Calculated properties

Formula & Space group & System & measured & Method & Calculated band gap [eV] \\
\hline
β-cristobalite silicon dioxide & I-42d & (001) biaxial strain, ε = +1.5% & unstrained SiO2 (phase not stated): band gap = 8.95 eV & GLLB-SC & 10.04 \\
ScBi2FeO6 & R3 & (0001) biaxial strain, ε = +1% & - & DFT-PBEsol & 0.87 \\